Al2PAs (Cm, no. 8) by r²SCAN → shortest Al–X distance (X any atom) 2.375 Å
θ-Al2O3 (C2/m, no. 12) by GGA-PBEsol → shortest Al–X distance (X any atom) 1.763 Å
ScAlN2 (C2/m, no. 12) by GGA-PBE → shortest Al–X distance (X any atom) 2.057 Å